{"compound": "Zr6PtP2", "space_group": "P-62m", "method": "DFT (r2SCAN)", "bulk modulus B [GPa]": 139}
{"compound": "HfTi4Fe5", "space_group": "P4/mmm", "method": "DFT (r2SCAN)", "elastic tensor component C11 [GPa]": 407, "elastic tensor component C12 [GPa]": 90.6, "elastic tensor component C13 [GPa]": 97.4, "elastic tensor component C33 [GPa]": 411, "elastic tensor component C44 [GPa]": 88.0, "elastic tensor component C66 [GPa]": 88.9}
{"compound": "TiAlBa2Te5", "space_group": "Cmc21", "method": "r2SCAN+rVV10", "NV (300 K) [per cm³]": 3.7e+20, "ΔE to next VB (same spin) [eV]": 0.00, "energy distance to the opposite-spin VBM [eV]": 0.40}
{"compound": "C11H15ClN4O", "space_group": "P-1", "method": "hybrid DFT (HSE06)", "calculated lowest direct bandgap [eV]": 4.05, "calculated band gap with SOC [eV]": 4.05}
{"compound": "AgCu3Ba4", "space_group": "Pmm2", "method": "DFT (r2SCAN)", "interband imaginary permittivity ε″ at 3 eV": 6.2, "interband imaginary permittivity ε″ at 5 eV": 2.2}
{"compound": "NiMgAg2F6", "space_group": "Fm-3m", "method": "r2SCAN+U", "mean atomic volume [Å³ per atom]": 12.2}
{"compound": "C12H28N6NiS2", "space_group": "P-1", "method": "r2SCAN+rVV10", "effective mass of electrons [mₑ]": 21.00}
{"compound": "PuThO4", "space_group": "R-3m", "method": "r2SCAN+U", "m(Pu) [μB]": 3.68}
{"compound": "BaCaZr8(PO4)12", "space_group": "P-1", "method": "DFT (r2SCAN)", "nearest-neighbour bond length d(P–O) [Å]": 1.52, "nearest-neighbour bond length d(Zr–O) [Å]": 2.01, "nearest-neighbour bond length d(Ca–O) [Å]": 2.45, "nearest-neighbour bond length d(Ba–O) [Å]": 2.71}
{"compound": "Zr2Ru3Bi2", "space_group": "R3m", "method": "DFT (r2SCAN)", "conduction-band density-of-states effective mass [mₑ]": 1.1, "effective density of states for electrons at T = 300 K [per cm³]": 2.8e+19, "spacing of the two lowest CBs [eV]": 0.26, "hole effective mass [mₑ]": 0.36, "valence band DOS mass [mₑ]": 0.64, "NV (300 K) [per cm³]": 1.3e+19}
{"compound": "Cu2Eu2CaO6", "space_group": "C2/c", "method": "DFT (r2SCAN)", "calculated VBM–CBM gap [eV]": 0.00}
{"compound": "IrLiTeO6", "space_group": "P-31c", "method": "DFT (r2SCAN)", "Drude plasma frequency [eV]": 1.26, "rms Fermi velocity ⟨v_F²⟩^(1/2) [×10⁵ m/s]": 2.02, "ρ0λ product [×10⁻¹⁶ Ω m²]": 67.5, "smallest principal plasma frequency [eV]": 0.06, "largest principal plasma frequency [eV]": 1.55, "ρ0λ along the best axis [×10⁻¹⁶ Ω m²]": 45.0}
{"compound": "Fe2CoAl", "space_group": "F-43m", "method": "DFT (r2SCAN)", "interband imaginary permittivity ε″ at 0.5 eV": 21, "interband imaginary permittivity ε″ at 0.75 eV": 9.4, "interband imaginary permittivity ε″ at 1 eV": 4.9, "interband imaginary permittivity ε″ at 1.25 eV": 7.4, "interband imaginary permittivity ε″ at 1.5 eV": 26, "interband imaginary permittivity ε″ at 2 eV": 20}
{"compound": "GaMgY", "space_group": "P-62m", "method": "DFT (r2SCAN)", "Drude plasma frequency [eV]": 1.50, "rms Fermi velocity ⟨v_F²⟩^(1/2) [×10⁵ m/s]": 4.41, "ρ0λ product [×10⁻¹⁶ Ω m²]": 103, "smallest principal plasma frequency [eV]": 1.11, "largest principal plasma frequency [eV]": 2.06, "ρ0λ along the best axis [×10⁻¹⁶ Ω m²]": 57.3}
{"compound": "CeCaRbCl6", "space_group": "P-31c", "method": "r2SCAN+U", "enthalpy of formation [eV/atom]": -2.61}
{"compound": "CoTa", "space_group": "Pnma", "method": "DFT (r2SCAN)", "real part of the dielectric function at 633 nm": 9.5, "ε2 at 633 nm": 30}
{"compound": "RhSrB", "space_group": "P4/nmm", "method": "r2SCAN+rVV10", "electric field gradient Vzz at B [×10²¹ V/m²]": 0.71, "B-site field-gradient asymmetry parameter": 0.00, "size of the B NMR quadrupolar coupling CQ [MHz]": 0.696, "highest-frequency B NQR line [MHz]": 0.348}
{"compound": "Al7Au3Sm", "space_group": "R-3c", "method": "DFT (r2SCAN)", "Drude plasma frequency [eV]": 3.58, "rms Fermi velocity ⟨v_F²⟩^(1/2) [×10⁵ m/s]": 7.08, "ρ0λ product [×10⁻¹⁶ Ω m²]": 28.4, "smallest principal plasma frequency [eV]": 2.14, "largest principal plasma frequency [eV]": 4.11, "ρ0λ along the best axis [×10⁻¹⁶ Ω m²]": 22.1}
{"compound": "SnMnSc", "space_group": "P-62m", "method": "DFT (r2SCAN)", "density of states at the Fermi energy including spin-orbit interaction [per eV per atom]": 0.65}
{"compound": "Ag2CeCs2Se4", "space_group": "C2/m", "method": "r2SCAN+rVV10", "occupied Ce 4f band center relative to the valence band maximum [eV]": -1.03, "number of electrons in occupied 4p states per Se atom": 4.8, "occupied Se 4p band center relative to the valence band maximum [eV]": -2.13}
{"compound": "MnSO4", "space_group": "Pmn21", "method": "r2SCAN+U", "elastic tensor component C44 [GPa]": 42.3, "elastic tensor component C55 [GPa]": 30.5, "elastic tensor component C66 [GPa]": 31.2}
{"compound": "C9H8O", "space_group": "P21/c", "method": "r2SCAN+rVV10", "elastic tensor component C46 [GPa]": -0.5}
{"compound": "Pt3IrMg4", "space_group": "P4/mmm", "method": "DFT (r2SCAN)", "Drude plasma frequency [eV]": 5.74, "rms Fermi velocity ⟨v_F²⟩^(1/2) [×10⁵ m/s]": 10.2, "ρ0λ product [×10⁻¹⁶ Ω m²]": 16.2, "smallest principal plasma frequency [eV]": 5.42, "largest principal plasma frequency [eV]": 5.89, "ρ0λ along the best axis [×10⁻¹⁶ Ω m²]": 15.5}
{"compound": "KSiF5", "space_group": "Imm2", "method": "DFT (r2SCAN)", "mean atomic volume [Å³ per atom]": 16.7}